Computed values

1. SiO(SO3) in Pna21, gap: G0W0: the Bethe-Salpeter equation (on r2SCAN's bands, from G0W0's gap) theoretical photon energy of the first bright exciton (counted from G0W0's gap) 6.11 eV
2. HfTi3O8 in P-4m2, gap: G0W0: the Bethe-Salpeter equation (on r2SCAN's bands, from G0W0's gap) theoretical photon energy of the first bright exciton (counted from G0W0's gap) 3.92 eV
3. ZnTaO3 in P-1: the Bethe-Salpeter equation (on r2SCAN's bands, from G0W0's gap) theoretical photon energy of the first bright exciton (counted from G0W0's gap) 2.95 eV
4. yttrium pyrogermanate in P43212: the Bethe-Salpeter equation (on r2SCAN's bands, from G0W0's gap) theoretical photon energy of the first bright exciton (counted from G0W0's gap) 6.18 eV
5. TlBa2F7 in P21/c: the Bethe-Salpeter equation (on r2SCAN's bands, from G0W0's gap) theoretical photon energy of the first bright exciton (counted from G0W0's gap) 5.79 eV
6. BaCa6Mg3Sn2Si6O24 in P-3, gap: G0W0: the Bethe-Salpeter equation (on r2SCAN's bands, from G0W0's gap) theoretical photon energy of the first bright exciton (counted from G0W0's gap) 5.92 eV
7. Sr2InO(OH)3 in R3m, gap: G0W0: the Bethe-Salpeter equation (on r2SCAN's bands, from G0W0's gap) theoretical photon energy of the first bright exciton (counted from G0W0's gap) 2.59 eV
8. In4Ge(PF6)4BrF in P1, gap: G0W0: the Bethe-Salpeter equation (on r2SCAN's bands, from G0W0's gap) theoretical photon energy of the first bright exciton (counted from G0W0's gap) 5.98 eV